DFT results

Task: estimate the DFT (r2SCAN) result for LiTl(SeO4)2 (space group C2/m, monoclinic).
Answer: electron density-of-states effective mass 0.56 mₑ, NC (300 K) 1.1e+19 cm^-3, energy of the next conduction band above the lowest one 2.90 eV, hole effective mass mp* 2.8 mₑ, hole DOS effective mass 3.9 mₑ and effective density of states in the valence band at 300 K 1.9e+20 cm^-3

Q: What does DFT (r2SCAN) give for CsRuInH6 (space group P312, trigonal)?
A: The conduction-band effective mass is 1.30 mₑ.

Q: What does DFT (r2SCAN) give for Y2TaRu5B2 (space group P4/mbm, tetragonal)?
A: The boron 2p occupation number per atom is 2.4 and the B 2p-band center vs. EF (occupied states) is -3.60 eV.

Q: What does r²SCAN+rVV10 give for CsEuAsS3 (space group P21/c, monoclinic)?
A: The energy separation to the next valence band of the same spin is 0.00 eV and the energy distance to the opposite-spin VBM is 2.04 eV.

Task: estimate the DFT (r2SCAN) result for La2Ni4RhSi3 (space group P-4m2, tetragonal).
Answer: imaginary part of the interband dielectric function at 3 eV 11 and imaginary part of the interband dielectric function at 5 eV 8.0

Q: What does DFT (r2SCAN) give for La3Pd2In9 (space group Immm, orthorhombic)?
A: The V/N is 25 Å³/atom.

Q: What does DFT (r2SCAN) give for Ba2CuF6 (space group I4/mmm, tetragonal)?
A: The conduction-band effective mass is 5.70 mₑ.

Task: estimate the r²SCAN+rVV10 result for TaNb2Se6 (space group C2/m, monoclinic).
Answer: unscreened plasma frequency 2.48 eV, root-mean-square Fermi velocity 3.52 ×10⁵ m/s, figure of merit ρ0λ 30.9 ×10⁻¹⁶ Ω m², plasma frequency along the direction where it is lowest 1.34 eV, maximum plasma frequency 3.63 eV and product of bulk resistivity and mean free path (ρ0λ) along the optimal axis 16.2 ×10⁻¹⁶ Ω m²